Computed values

[r2SCAN+rVV10] RbVS₃ [No. 36]: mean Bader charge (Rb) = 0.84 e, mean Bader charge (V) = 1.62 e, mean Bader charge (S) = -0.82 e
[DFT-r2SCAN] YAgAuZn [F-43m]: mean Bader charge (Y) = 1.71 e, mean Bader charge (Ag) = -0.32 e, mean Bader charge (Au) = -1.13 e, mean Bader charge (Zn) = -0.27 e